Simulation summary

## adsorbate-free Cu(111), O atom (in C3NiO3; bonded to C; one of 3 alike) of the adsorbed product of the step Ni(CO)4 → Ni(CO)3* + CO*, adsorbate coverage of 1.14 per nm²
RPBE ΔSCF on r2SCAN+rVV10 geometries results
remark: not checked against measurements; the product may have lower forms
BE(O 1s) + Φ(adsorbate-free surface) − BE(O 1s, O bonded to C in Ni(CO)₄ gas): -3.08 eV

## amorphous InGaO_x (In/Ga = 1/1), Ga atom (bonded to 4 O; 3.84 Å from the defect) at interstitial H (charge +1; as a hydroxyl; nearest metals In at 2.5 Å, Ga at 2.7 Å, In at 2.7 Å, In at 2.8 Å and Ga at 2.9 Å)
r2SCAN results
remark: not checked against measurements; a learned potential made the glass; without the cell's charged background, about 0.2 eV higher per unit of positive charge; with the core hole its sign may differ
initial-state ΔBE(Ga 1s) vs. the Ga mean in the defect-free film: -0.18 eV
defect-induced initial-state shift in the Ga 1s binding energy of the same atom: 0.13 eV

## amorphous InGaO_x (In/Ga = 2/1), O atom (neighbours Ga at 1.91 Å (which has 6 O), Ga at 1.98 Å (5 O), In at 2.05 Å (5 O), In at 2.55 Å (6 O); 2.38 Å from the defect) at an O vacancy holding one H (charge -1; as H on metal; the missing O was bonded to 2 In and 1 Ga; nearest metals Ga at 1.9 Å, In at 2.1 Å, In at 2.3 Å, In at 3.2 Å and Ga at 3.3 Å)
r2SCAN results
remark: not checked against measurements; a learned potential made the glass; metals trap two of the electrons, and in HSE06 such forms are almost never as stable as charge +1; without the cell's charged background, about 0.2 eV higher per unit of positive charge; with the core hole its sign may differ
initial-state ΔBE(O 1s) vs. the O mean in the defect-free film: -0.20 eV
defect-induced initial-state shift in the O 1s binding energy of the same atom: 0.55 eV

## substrate-free HfO₂ film with a thickness of 6 cation layers, cut parallel to the (001) plane of the polar Pca21 crystal, polar axis c, 1×2 cell, with 2 × (OH⁻ added on the positive face and H⁺ added on the negative face), doped with 2 N for O and 1 O vacancy per 52 Å² cell, dopants in the outermost cation layer at the polarization's negative face
PBEsol on r2SCAN+rVV10 geometries results
remark: the same calculation in r2SCAN+rVV10 missed its lab check; the doped film is only metastable with the dopants in the middle; includes a rearrangement of a face with the dopants in the middle
dopant segregation energy with respect to the film centre (negative if favourable): -0.973 eV per N

## 2L GaSe in the parallel AbbA BccB structure, under -4% biaxial strain, stacking listed bottom to top, anions in uppercase
rev-vdW-DF2 with spin-orbit coupling results
remark: not checked against measurements
VBM at Γ relative to the vacuum level above: -5.797 eV
fraction of the VBM probability density in layer 1 from the bottom: 31 %
fraction of the VBM probability density in layer 2 from the bottom: 69 %
CBM at M vs. vacuum (top surface): -3.875 eV
proportion of the conduction-band-edge state localised in layer 1 from the bottom: 56 %
proportion of the conduction-band-edge state localised in layer 2 from the bottom: 44 %

## W-for-Se substitution in a freestanding 2H-phase MoSe₂ monolayer
HSE06 results
remark: such values missed their lab check
(2+/+) defect level above the top of the valence band: -0.32 eV
(2+/+) defect level below the bottom of the conduction band: 2.30 eV
ε(+2/+1) vs. vacuum: -6.04 eV
(+/0) defect level above the top of the valence band: 0.69 eV
(+/0) defect level below the bottom of the conduction band: 1.29 eV
ε(+1/0) vs. vacuum: -5.03 eV

## silicon (Fd3̄m), substitutional V on the Si site at the (111) intrinsic stacking fault, charge state +1
r2SCAN results
remark: not checked against measurements; the charge may not stay on the guest; the cell has no gap, so the charge may not stay on the guest
E_seg at the site nearest the fault plane, negative for binding: 0.023 eV
E_seg at the most stable site near the fault, negative for binding: 0.005 eV

## amorphous InZnO_x (In/Zn = 5/1), O atom (bonded to 3 In; 3.03 Å from the defect) at two interstitial H from a split H2 (charge 0; as one H on metal and a hydroxyl; the metals nearest to either H are In at 1.8 Å, Zn at 2.3 Å, Zn at 2.4 Å, In at 2.8 Å and In at 2.8 Å)
HSE06 on r2SCAN geometries results
remark: such values missed their lab check; a learned potential made the glass
¹⁷O quadrupole coupling constant (C_Q): 8.20 MHz

## Pd2In (Pnma)
r2SCAN + Boltzmann transport results
remark: this method missed its lab check
ρ_ph along the a axis at 673 K: 52.0 μΩ-cm
b-axis phonon-limited resistivity at 673 K: 22.5 μΩ-cm
electrical resistivity due to phonon scattering at 673 K, current along c: 16.6 μΩ-cm
ρ_ph,avg at 673 K (average over directions): 24.2 μΩ-cm

## gas-phase dissociative ionization e⁻ + GaMe2(NMe3) → GaMe2 + NMe3⁺ + 2 e⁻
CCSD(T)//ωB97X-D3(BJ) results
remark: not checked against measurements
thermochemical threshold E_th(0 K): 8.68 eV

## low quartz (silica), Ga_Si-Ga_Si associate, charge -1, spin 1/2, about C1 symmetry, nucleus: O with 1 Si at 1.58 Å and 1 Ga at 1.78 Å, 2.91 Å from the atom with the most spin
r2SCAN on HSE06 geometries results
remark: in a test radical the isotropic part was over 25% off the all-electron value
¹⁷O Fermi contact term: -2.34 MHz
axial component of the ¹⁷O hyperfine tensor, (A∥ − A_iso)/2: -6.78 MHz

## Pb2ZrTiO6 (R3m), Au on Zr's site
r2SCAN with HSE06 band edges + a polaron self-interaction correction results
remark: spin-orbit coupling matters here, and is left out; less sure for a partly filled d or f shell; the host's gap is unsure
(+/2-) defect level above the top of the valence band: 1.26 eV
(+/2-) defect level below the bottom of the conduction band: 2.62 eV
(2-/3-) defect level above the top of the valence band: 1.31 eV
(2-/3-) defect level below the bottom of the conduction band: 2.57 eV

## HF-mediated cleavage, with H₃PO₄, of the Si–O bond in the SiO_xN_y cluster Si(NH₂)₃–OSiH₃ in aqueous solution, with 3 extra water molecules treated explicitly, 1 mol L⁻¹ preassembled etchant, via an associative pathway
ωB97M-V/SMD//B3LYP-D4 results
remark: this method missed its lab check; the change with temperature is unreliable; probably overstates the barrier, as another protonated group would leave first; a deeper minimum may come first, from which it would be higher
overall free-energy barrier ΔG‡ (80 °C, largest climb from the reactants or any earlier minimum): 97.9 kJ mol⁻¹
log10 k (Eyring, per bond, k in s⁻¹, 80 °C, 1 M preassociated etchant): -1.6
overall free-energy barrier ΔG‡ (160 °C, largest climb from the reactants or any earlier minimum): 98.7 kJ mol⁻¹
log10 k (Eyring, per bond, k in s⁻¹, 160 °C, 1 M preassociated etchant): 1.1

## amorphous In-Ga-Zn-O (In:Ga:Zn = 3:2:1), In atom (bonded to 6 O at 2.11 to 2.59 Å), non-defective cell, melt-quench realization 6
r2SCAN with semicore states results
remark: such values missed their lab check, which had only other elements; a learned potential made the glass
QCC C_Q for In-115: 190 MHz

## hexagonal La2O3 (P-3m1), Ni on La's site, net spin 2 μB at charge -1 and 1 μB at charge -2, in a metastable form at charge -1
HISS results
remark: it has rearranged away from the named sites; such barriers missed their lab check, and real ones can be far lower
classical activation energy for electron capture at charge -1, from the CC diagram: 0.13 eV
nonradiative electron capture barrier in the Marcus approximation, charge state -1 before capture: 0.12 eV

## bixbyite indium(III) oxide, point defect Re_In, indium site having 6 oxygen neighbours, mean distance 2.18 Å, excess of spin-up over spin-down worth 2 μB at charge +2 and 3 μB at charge +1, charge +2 relaxed to a metastable form
HISS results
remark: the host also self-traps holes; such values missed their lab check
free-to-bound emission linewidth at 0 K (hole capture in charge state +1): 0.52 eV

## the reaction Ru(acac)2(CO)2* → Ru(acac)(CO)2* + acac* on Ru(0001) precovered with 13.2 Al per nm², 1.59 nm² cell, acac: acetylacetonate
rev-vdW-DF2 results
remark: this method missed its lab check on clean surfaces' barriers; the surface itself rearranges; the search may have missed a lower arrangement of the layer; it binds differently on the clean surface; the clean surface's value is doubtful
TS energy shift, covered minus clean surface, gas-referenced: -0.34 eV

## amorphous GaZnO_x (Ga/Zn = 1/1), Zn atom (bonded to 4 O; 3.85 Å from the defect) at an O vacancy holding two H (charge +2; as one H on metal and a hydroxyl; the missing O was bonded to 2 Ga and 1 Zn; nearest metals Ga at 1.8 Å, Zn at 2.2 Å, Ga at 2.9 Å, Zn at 3.1 Å and Ga at 3.2 Å)
HSE06 on r2SCAN geometries results
remark: such values missed their lab check; a learned potential made the glass
⁶⁷Zn quadrupole coupling constant (C_Q): -28.3 MHz

## amorphous In-Ga-Zn oxide (In:Ga:Zn = 1:2:1), O atom (bonded to 2 Ga and 1 Zn; 3.06 Å from the defect) at interstitial H (charge -1; as H on metal; nearest metals Ga at 1.5 Å, Ga at 2.6 Å, Ga at 2.8 Å, Ga at 3.4 Å and Zn at 3.4 Å)
LAK on r2SCAN geometries results
remark: such values missed their lab check; a learned potential made the glass; usually not the lowest form at this charge; includes a lasting rearrangement of the glass
¹⁷O quadrupole coupling constant (C_Q): 4.31 MHz

## tetragonal (P42/nmc) HfO2 with La on 12.5% of the cation sites and compensating vacancies on 3.12% of the O sites, with the dopants filling adjacent cation planes in turn, normal to the polar phase's c axis, stress-free, Hf28La4O62 cell
r2SCAN+rVV10 results
remark: not checked against measurements; the tetragonal cell is distorted, and is tetragonal only on average; the cell is held, and may deform if free; the atoms moved further after the cell was relaxed, which leaves some stress
mean optical dielectric constant: 4.69

## amorphous In-Ga-Zn-O (In:Ga:Zn = 4:1:1), O atom (bonded to 2 In, 1 Ga and 1 Zn; 3.40 Å from the defect) at an O vacancy holding one H (charge +1; as H on metal; the missing O was bonded to 2 In, 1 Ga and 1 Zn; nearest metals Ga at 1.6 Å, Zn at 2.1 Å, In at 2.4 Å, In at 2.5 Å and Ga at 3.2 Å)
r2SCAN results
remark: such values missed their lab check; a learned potential made the glass
¹⁷O quadrupole coupling constant (C_Q): 1.54 MHz
EFG asymmetry parameter η: 0.28

## one Ca atom on a free-standing trigonal-prismatic (1H) WS₂ monolayer missing two adjacent S atoms from its upper face, adatom site after deposition from below
r2SCAN+rVV10 results
net Bader charge of Ca: 1.47 e
Hirshfeld magnetic moment of Ca: 0.00 μB
total spin magnetic moment: 0.0 μB
shortest calcium–sulfur distance: 2.81 Å
shortest calcium–tungsten distance: 3.04 Å

## wurtzite AlN (P63mc), Sc on Al's site next to a vacancy of Al, charge -2, spin 1/2, about C1 symmetry, nucleus: Al with 4 N at 1.87 to 1.90 Å, 1.87 Å from the atom with the most spin, the lower in isotropic coupling's size of 2 such
DD-PBE0 on HSE06 geometries results
remark: the isotropic part lacks core polarization
²⁷Al isotropic hyperfine coupling constant: -29.1 MHz
axial part b of the aluminum-27 hyperfine interaction (A∥ = A_iso + 2b): 1.10 MHz

## gas-phase proton-transfer reaction RhCl(CO)₂ + CH₃CH₂OH → Rh(CH₃CH₂O)(CO)₂ + HCl
transition-state theory with Eckart tunneling on ωB97M-V//ωB97X-D3(BJ) results
remark: this method missed its lab check on rates
base-10 logarithm of the limiting high-pressure rate constant k_∞ in cm³ molecule⁻¹ s⁻¹ at 100 °C: -20.1
base-10 logarithm of the limiting high-pressure rate constant k_∞ in cm³ molecule⁻¹ s⁻¹ at 200 °C: -19.1
base-10 logarithm of the limiting high-pressure rate constant k_∞ in cm³ molecule⁻¹ s⁻¹ at 300 °C: -18.4
base-10 logarithm of the limiting high-pressure rate constant k_∞ in cm³ molecule⁻¹ s⁻¹ at 400 °C: -17.9

## SrVO₃(001)/wz-GaN(0001)/SrVO₃(001) heterostructure in short circuit with VO₂ electrode termination at both interfaces, abrupt single-domain model, 8 cation planes across the film, cubic perovskite SrVO₃ lattice-matched to the film by strain
PBEsol with a finer k-mesh on r2SCAN+rVV10 geometries results
remark: the same calculation in HSE06 missed its lab check; an electrode reconstructed; sensitive to spin; a band edge is near the Fermi level in r2SCAN+rVV10, so carriers may spill into the film; in GaN, electron barriers came out too high and hole barriers too low
electron barrier height for polarization directed away from the interface: 1.21 eV
n-type SBH (polarization into the interface): -0.25 eV
hole barrier Φ_h at the interface with negative bound polarization charge: 0.71 eV
Φ_p (P pointing toward the interface): 2.17 eV

## 4H-SiC(0001), with one OH on each top Si atom, ordered monolayer of the silanetriol C11H27NO3Si (O-H* + R-Si(OH)3 → O-Si(OH)2R* + H2O, R = 11-aminoundecyl), 3.49 molecules per nm², 2 per cell
r2SCAN+rVV10 on rev-vdW-DF2 geometries results
remark: not checked against measurements; on the hexagonally stacked one of this polytype's two terraces; the silanes aren't cross-linked
monolayer formation energy per molecule from the uncoated substrate and the vapor (negative values favorable): -1.36 eV

## single N atom on suspended graphene containing a Stone–Wales defect, at the top of the permeation barrier
rev-vdW-DF2 on r2SCAN+rVV10 geometries results
remark: bonds of the sheet break open
net magnetic moment: 0.96 μB

## aqueous cleavage of the Si-N bond of SiCl(OH)2-NHSiH3 (a cluster model of nitride with leftover Cl) by HF with HCl, with 3 extra water molecules treated explicitly, 1 mol L⁻¹ preassembled etchant, via an associative pathway
LC-ωPBE-D3(BJ)/SMD//B3LYP-D4 results
remark: this method missed its lab check; the change with temperature is unreliable; ωB97M-V's Si-N barriers are far below those from measured etch rates
log10 k (Eyring, per bond, k in s⁻¹, 80 °C, 1 M preassociated etchant): 4.8

## amorphous In-Ga-Zn-O (In:Ga:Zn = 5:1:3), Ga atom (bonded to 5 O; 3.51 Å from the defect) at an O vacancy with one H 3.8 Å away (charge -1; as H on metal; the missing O was bonded to 1 Ga and 2 Zn; the metals nearest to the vacant site are In at 1.6 Å, In at 1.8 Å, Zn at 1.9 Å, Zn at 3.5 Å and In at 3.6 Å)
r2SCAN results
remark: such values missed their lab check; a learned potential made the glass; it may ionize in a larger cell; metals trap two of the electrons, and in HSE06 such forms are almost never as stable as charge +1
⁷¹Ga quadrupole coupling constant (C_Q): -24.3 MHz
EFG asymmetry parameter η: 0.51

## ScAl (Pm3̄m), Cu diffusion by exchange with a vacancy, occupying the Sc lattice site, associated with a missing Sc atom
RPBE on r2SCAN geometries results
remark: not checked against measurements; may not be converged with the cell's size
solute–vacancy binding enthalpy at 0 K (positive when the pair is bound): 0.13 eV

## β-Si3N4(0001) with 6.0 NH2 and 6.0 NH per nm², reaction N-H* + SnMe4 → N-SnMe3* + CH4 (first ligand exchange), 1.50 nm² cell
HSE06-D3(BJ)//r2SCAN+rVV10 with a ωB97M-V cluster correction results
remark: not checked against measurements
E_ads before reaction (negative = bound): -0.54 eV
E(separated products) − E(separated reactants): -0.76 eV
ΔE (separated reactants → adsorbed products, before desorption): -0.93 eV
energy of desorption of the volatile reaction product: 0.16 eV

## anatase TiO₂ co-doped with 1 La and 1 P on Ti sites per 16 formula units, most stable configuration found, fully relaxed cell, P1 symmetry, ideal anatase axes with a ≤ b
LDA results
remark: not checked against measurements; the cell is polar, so this may be a frozen ferroelectric's response; includes local shifts around the defects
ionic dipole moment per unit volume from formal charges: 7.0 μC cm⁻²